First-principles data

* NaLiSb2Se4 [P2_1/m, no. 11], (2+2) SL: r²SCAN mean distance from Na to its 6 nearest neighbours 2.993 Å